STAS (TaAl$_3$Sr$_3$Si$_2$O$_{14}$) | HSE06 | magnetic moment 0.00 μB/atom